Simulation summary

formula; system; functional; remark; shortest Hf-O bond distance [angstrom]; longest Hf-O bond distance [angstrom]; shortest Hf-H bond distance [angstrom]; longest Hf-H bond distance [angstrom]; r(Hf_surf–B_ads) [angstrom]
clean (001) face of HfO₂ in the monoclinic phase; "surface Hf atom (bonded to 4 O and 3 H, and to B of the adsorbate; 0.8 Å below the adsorbate-free surface's top heavy atom) beside reacted B2H6 (split into BH2 (on Hf and O) and BH4 (on Hf)), coverage 0.95 per nm²"; r2SCAN+rVV10; "the surface is metastable, as it has a lower form; other products may be lower"; 1.92; 2.18; 2.15; 2.16; 2.32